Computed values

Compound; Case; Method; Remark; Result
clean TiN (100) facet; "reaction Mo(CO)6 → Mo(CO)5* + CO* at a full inhibitor layer of 1-hexyne (bound by BuCCH → C6H9* + ½ H2; 5.6 per nm²), simulation cell cross-section 1.78 nm²"; optB88-vdW//r2SCAN+rVV10; "not checked against measurements; from a constrained structure, not a true saddle; the inhibitors move aside, over an unknown barrier"; "transition-state energy (relative to the separated reactants) 3.82 eV; shift of the transition-state energy by the inhibitor (inhibited less uninhibited surface, each at its best site) 4.63 eV"
a-SiO2 slab with 4.1 surface OH per nm²; "reaction O-H* + Ir(MeCp)(chd) → O-Ir(MeCp)(chd·H)* (Ir(MeCp)(chd) = (1,3-cyclohexadiene)(methylcyclopentadienyl)iridium) at a full inhibitor layer of (dimethylamino)trimethylsilane (bound by SiMe3(NMe2) + H* → SiC3H9* + C2H7N; 2.8 per nm²), less one molecule per cell,, simulation cell cross-section 1.45 nm²"; rev-vdW-DF2//r2SCAN+rVV10; "not checked against measurements; one patch of a glass that a learned potential made; the slab has a lower form"; "transition-state energy (relative to the separated reactants) 1.61 eV; activation barrier (from the adsorbed state) 2.24 eV; shift of the transition-state energy by the inhibitor (inhibited less uninhibited surface, each at its best site) 1.64 eV; reaction energy (from the separated reactants to the adsorbed products) 0.75 eV"
clean Ru(0001); "reaction [C4H11O3Si]H* + Hf(NMe2)4 → [C4H11O3Si]Hf(NMe2)3* + HNMe2 (Hf(NMe2)4 = tetrakis(dimethylamido)hafnium) at a full inhibitor layer of butyltrihydroxysilane (bound by Si(nBu)(OH)3 → SiC4H11O3* + ½ H2; 5.1 per nm²), simulation cell cross-section 1.57 nm²"; optB88-vdW//r2SCAN+rVV10; "not checked against measurements; an unconfirmed saddle"; "transition-state energy (relative to the separated reactants) 0.73 eV; activation barrier (from the adsorbed state) 1.61 eV"
a-HfO2 slab with 6.7 surface OH per nm²; "reaction [C4H9S]* + HfCpCl3 → Cl* + [C4H9S]Hf(C5H5)Cl2 (HfCpCl3 = trichloro(cyclopentadienyl)hafnium) at a full inhibitor layer of butanethiol (bound by BuSH + OH* → C4H9S* + H2O; 3.3 per nm²), simulation cell cross-section 1.19 nm²"; rev-vdW-DF2//r2SCAN+rVV10; "not checked against measurements; from a constrained structure, not a true saddle; one patch of a glass that a learned potential made; the constraint may raise the top; the products lie above the transition state"; transition-state energy (relative to the separated reactants) -0.01 eV
bare Cu(111); "reaction HfCl4 → HfCl3* + Cl* at a full inhibitor layer of 1-hexene (bound by BuCHCH2 → C6H11* + ½ H2; 2.7 per nm²), less one molecule per cell,, 1.48 nm² cell"; optB88-vdW//r2SCAN+rVV10; "not checked against measurements; the inhibitors move aside, over an unknown barrier"; "transition-state energy (relative to the separated reactants) -1.12 eV; activation barrier (from the adsorbed state) 0.21 eV; shift of the transition-state energy by the inhibitor (inhibited less uninhibited surface, each at its best site) -0.42 eV; reaction energy (from the separated reactants to the adsorbed products) -1.10 eV"
clean W(110); "reaction Hf(MeCp)2Me2 → C14H19Hf* + H* (by C-H scission; Hf(MeCp)2Me2 = dimethylbis(methylcyclopentadienyl)hafnium) at a full inhibitor layer of butanethiol (bound by BuSH → C4H9S* + ½ H2; 6.1 per nm²), simulation cell cross-section 1.48 nm²"; optB88-vdW//r2SCAN+rVV10; "not checked against measurements; from a constrained structure, not a true saddle; the inhibitors move aside, over an unknown barrier"; "transition-state energy (relative to the separated reactants) 6.66 eV; activation barrier (from the adsorbed state) 7.35 eV; shift of the transition-state energy by the inhibitor (inhibited less uninhibited surface, each at its best site) 8.32 eV"